1. vapor-phase conversion of RhCl(PF3)2 into RhH(CH3O)Cl(PF3)2 via CH3OH oxidative addition: transition-state theory with Eckart tunneling on PW6B95-D3(BJ)//ωB97X-D3(BJ) (remark: the same calculation in ωB97M-V missed its lab check on rates; may be far slower at low pressure) log₁₀[k∞(100 °C)/(cm³ molec⁻¹ s⁻¹)] -25.3, log₁₀[k∞(200 °C)/(cm³ molec⁻¹ s⁻¹)] -23.0, log₁₀[k∞(300 °C)/(cm³ molec⁻¹ s⁻¹)] -21.5, log₁₀[k∞(400 °C)/(cm³ molec⁻¹ s⁻¹)] -20.4
2. hexagonal CdS, As_Cd: r2SCAN+rVV10 with HSE06 band edges lowest thermodynamically stable charge state 0.00 e
3. B19 WIr, r2SCAN structure, axes b < a < c: HSE06 + Boltzmann transport with a constant mean free path (remark: not checked against measurements) [ρ(B) − ρ(0)]/ρ(0) (orbital, B ⊥ J, mean of three axes, Bλ = 100 T nm) 0.81 %, [ρ(B) − ρ(0)]/ρ(0) (orbital, B ⊥ J, mean of three axes, Bλ = 1000 T nm) 21 %, three-axis-averaged longitudinal orbital magnetoresistance at Bλ = 100 T·nm 0.22 %, three-axis-averaged longitudinal orbital magnetoresistance at Bλ = 1000 T·nm 4.8 %
4. substitutional Hf at the Co site 0.7 Å below the Si-terminated CoSi2(111) surface: RPBE on rescaled rev-vdW-DF2 geometries (remark: the same calculation in rev-vdW-DF2 missed its lab check on pure metals; the thin clean slab is slightly more stable with its upper planes slid; reference state: a host atom moved far off its site) segregation energy ΔE_seg referenced to a like site 3.8 Å beneath the surface (negative values favour this site) -0.88 eV